MnV5B8 (C2), -0.5% biaxial strain in the (100) plane
functional: HSE06
density of states within about 0.4 eV of the Fermi energy: 0.238 states/eV per atom
spin polarization near the Fermi level: -0.06 %
max. atomic spin moment m_s: 2.986 μ_B

VMo2TaSe8 (No. 156), +1.5% strain applied along the [11-20] axis
functional: SCAN
density of states within about 0.4 eV of the Fermi energy: 0.195 states/eV per atom
spin polarization near the Fermi level: -5.68 %
max. atomic spin moment m_s: 1.176 μ_B

La3Rh4Ge4 (Immm)
functional: PBEsol
density of states within about 0.4 eV of the Fermi energy: 0.568 states/eV per atom

Cu6S5Se (R3m)
functional: PBEsol
density of states within about 0.4 eV of the Fermi energy: 0.752 states/eV per atom

CrHgO2 (No. 166), ↑↑↓↓
functional: LDA
density of states within about 0.4 eV of the Fermi energy: 0.704 states/eV per atom
max. atomic spin moment m_s: 2.073 μ_B
relative energy (ferromagnetic start = 0): 79.01 meV per Cr atom

Sc6Co3AsP2 (No. 5), under an applied pressure of 5 GPa
functional: BEEF-vdW
density of states within about 0.4 eV of the Fermi energy: 0.699 states/eV per atom

TiMnCo4Si2 (No. 129)
functional: AM05
density of states within about 0.4 eV of the Fermi energy: 0.585 states/eV per atom
spin polarization near the Fermi level: 5.49 %
max. atomic spin moment m_s: 3.039 μ_B

Ba2SrScTi2O9 (No. 164)
functional: HSEsol
density of states within about 0.4 eV of the Fermi energy: 0.392 states/eV per atom

GdPdBi (P42/mmc)
functional: SCAN+rVV10
density of states within about 0.4 eV of the Fermi energy: 0.627 states/eV per atom
spin polarization near the Fermi level: 16.80 %
max. atomic spin moment m_s: 7.046 μ_B

Zr2MnIr2CuAl2 (No. 42), +0.75% equibiaxial strain in (100)
functional: r2SCAN
density of states within about 0.4 eV of the Fermi energy: 0.404 states/eV per atom
E(ε) − E(0): 1.658 meV/atom
average in-plane stress (tensile positive): 2.378 GPa

TaV2WTe8 (No. 44)
functional: r²SCAN+rVV10
density of states within about 0.4 eV of the Fermi energy: 0.435 states/eV per atom
spin polarization near the Fermi level: 26.75 %
max. atomic spin moment m_s: 1.385 μ_B

V9Mo4 (No. 166)
functional: r2SCAN
density of states within about 0.4 eV of the Fermi energy: 0.890 states/eV per atom

Fe6CoRh (No. 115)
functional: PBEsol
density of states within about 0.4 eV of the Fermi energy: 0.892 states/eV per atom
spin polarization near the Fermi level: -10.78 %
max. atomic spin moment m_s: 2.562 μ_B

HfZr5C6 (No. 12)
functional: LDA
density of states within about 0.4 eV of the Fermi energy: 0.165 states/eV per atom

NiPtTe10 (No. 12)
functional: BEEF-vdW
density of states within about 0.4 eV of the Fermi energy: 0.424 states/eV per atom

CrCoPt6 (No. 99), -1% equibiaxial strain in (001)
functional: r2SCAN
density of states within about 0.4 eV of the Fermi energy: 0.983 states/eV per atom
max. atomic spin moment m_s: 3.234 μ_B
E(ε) − E(0): 3.181 meV/atom
average in-plane stress (tensile positive): -3.537 GPa

ZrMn2Pd9 (No. 123), ε = +2.4% along [100], all other strain components zero
functional: r2SCAN
density of states within about 0.4 eV of the Fermi energy: 0.641 states/eV per atom
spin polarization near the Fermi level: -9.27 %
max. atomic spin moment m_s: 4.231 μ_B

Ta8Ru3Zn (P4/mmm), at 8 GPa
functional: HISS+SOC
density of states within about 0.4 eV of the Fermi energy: 0.476 states/eV per atom

NiAg2Cu2Ir2 (P1), Cm order with 46% unlike pairs
functional: r2SCAN
remark: doubtful: the average over energy may be far from the value at the Fermi level itself, and can even change the other way
density of states within about 0.4 eV of the Fermi energy: 0.784 states/eV per atom

Sn2Ta2SSe7 (No. 156)
functional: LDA
density of states within about 0.4 eV of the Fermi energy: 0.357 states/eV per atom

Ti3TaCo4Si4 (No. 25), in the unit cell of Ti3TaCo4Al4
functional: HISS
density of states within about 0.4 eV of the Fermi energy: 0.316 states/eV per atom
spin polarization near the Fermi level: -6.26 %
max. atomic spin moment m_s: 1.953 μ_B

Cs2CoF5 (No. 123)
functional: LDA
density of states within about 0.4 eV of the Fermi energy: 0.708 states/eV per atom
max. atomic spin moment m_s: 2.219 μ_B

Pd2In (Pnma)
functional: PBEsol
density of states within about 0.4 eV of the Fermi energy: 0.402 states/eV per atom

Y4ZnPdAu2Al8 (No. 8)
functional: r2SCAN
density of states within about 0.4 eV of the Fermi energy: 0.335 states/eV per atom